Computed values

At the PBEsol level, orthorhombic ScIn2N3 in Immm, No. 71 shows a bulk modulus K of 189 GPa.

At the PBEsol level, tetragonal Sr2Ca2Bi2S in I4/mmm, No. 139 shows a bulk modulus K of 38 GPa.

According to PET-MAD-S 1.6 (machine-learned potential), orthorhombic TaW3Nb in Fmm2, No. 42 has a bulk modulus K of 191 GPa.

According to PET-OMAD-S+D3(BJ) (machine-learned potential), InAlS2Se in Cmc21 has a bulk modulus K of 36 GPa.

At the MACE-MPA-0 (machine-learned potential) level, monoclinic ordered Cs0.25Li0.75Ta0.5Nb0.5S3 in C2/m, No. 12 shows a bulk modulus K of 59 GPa.

According to MACE-MPA-0 (machine-learned potential), K7NaO4 in Imm2 has a bulk modulus K of 22 GPa.

According to PBEsol, Rb2ThAg2Se4 in C2/m has a bulk modulus K of 33 GPa.

According to PBEsol, CuNi3Sn2Sb in Cm has a bulk modulus K of 119 GPa.

According to SevenNet-0 (machine-learned potential), cubic SrNiSi in P2_13, No. 198 has a bulk modulus K of 70 GPa.

According to r2SCAN, cubic WMnFeAl in F-43m, No. 216 has a bulk modulus K of 265 GPa.

At the r2SCAN level, orthorhombic HfZr2Ru3Co3Al3 in Imm2, No. 44 shows a bulk modulus K of 196 GPa.

According to PBEsol, rhombohedral ordered Sc0.5In0.375Al0.125N in R3m, No. 160 has a bulk modulus K of 204 GPa.

At the SevenNet-l3i5 (machine-learned potential) level, La4Ni4FeRu3Al8 in I-42m shows a bulk modulus K of 97 GPa.

According to MEAM (force field), tetragonal Mn3Fe3Ni4 in P4/mmm, No. 123 has a bulk modulus K of 166 GPa.

According to PBEsol, tetragonal AgCuSn in I4/mmm, No. 139 has a bulk modulus K of 90 GPa.

At the PET-OMat-S (machine-learned potential) level, Mn3Ge2 in R-3m shows a bulk modulus K of 102 GPa.